First-principles data

Q: What does optB86b-vdW give for few-layer WS<sub>2</sub> (5 layers, AbA BaB AcA BaB AbA stacking order) (stacking written from the bottom layer up, anion sites capitalized) (remark: not checked against measurements)?
A: The atom-averaged electrostatic potential of layer 2 minus that of layer 1 (counting from the bottom) is 7.3 mV, the atom-averaged electrostatic potential of layer 3 minus that of layer 2 (counting from the bottom) is -56.0 mV, the atom-averaged electrostatic potential of layer 4 minus that of layer 3 (counting from the bottom) is 56.0 mV and the atom-averaged electrostatic potential of layer 5 minus that of layer 4 (counting from the bottom) is -7.3 mV.

Q: What does DFT-LDA give for a 5-layer stack of MoS2 in AbA BaB CbC BaB AbA stacking (sites lettered from the bottom, anions in capitals) (remark: not checked against measurements)?
A: The atom-averaged electrostatic potential of layer 2 minus that of layer 1 (counting from the bottom) is 15.4 mV, the atom-averaged electrostatic potential of layer 3 minus that of layer 2 (counting from the bottom) is 81.7 mV, the atom-averaged electrostatic potential of layer 4 minus that of layer 3 (counting from the bottom) is -81.7 mV and the atom-averaged electrostatic potential of layer 5 minus that of layer 4 (counting from the bottom) is -15.4 mV.

Q: What does rev-vdW-DF2 give for the AbA–BcB–AbA–BaB stacking configuration of 4-layer WSe<sub>2</sub> (stacking written from the bottom layer up, anion sites capitalized) (remark: not checked against measurements)?
A: The atom-averaged electrostatic potential of layer 2 minus that of layer 1 (counting from the bottom) is -40.9 mV, the atom-averaged electrostatic potential of layer 3 minus that of layer 2 (counting from the bottom) is 50.7 mV and the atom-averaged electrostatic potential of layer 4 minus that of layer 3 (counting from the bottom) is -9.2 mV.

Task: estimate the HSE06 on r2SCAN+rVV10 geometries result for a 5-layer stack of BN in Ab Bc Ca Ac Cb stacking (stacking written from the bottom layer up, anion sites capitalized) (remark: not checked against measurements).
Answer: atom-averaged electrostatic potential of layer 2 minus that of layer 1 (counting from the bottom) 133.5 mV, atom-averaged electrostatic potential of layer 3 minus that of layer 2 (counting from the bottom) 117.7 mV, atom-averaged electrostatic potential of layer 4 minus that of layer 3 (counting from the bottom) 3.1 mV and atom-averaged electrostatic potential of layer 5 minus that of layer 4 (counting from the bottom) 89.9 mV